single-atom Re on a suspended graphene sheet with a 4O-substituted divacancy rim; RPBE on r²SCAN+rVV10 geometries (remark: the same calculation in r2SCAN+rVV10 missed its lab check; a lower state that displaces an atom of the sheet isn't counted); energy of the most strongly bound site measured from the adatom state on the pristine sheet: -2.21 eV
one Re atom on free-standing monolayer h-BN with a four-atom hole (one N and its three neighbours); HSE06+rVV10 on r²SCAN+rVV10 geometries (remark: the same calculation in r2SCAN+rVV10 missed its lab check); energy of the most strongly bound site measured from the adatom state on the pristine sheet: -9.46 eV